First-principles data

DFT-PBE run on Sc2As (I4/mmm) finished: net spin moment = 0.0 μB/atom
DFT-r2SCAN run on monoclinic KLiN6 (C2, monoclinic) finished: net spin moment = 0.0 μB/atom